Simulation summary

Calculations on orthorhombic Al6Mn (-1.5% axial strain in the [001] direction) with PBEsol yield a volume of 15 Å³ per atom.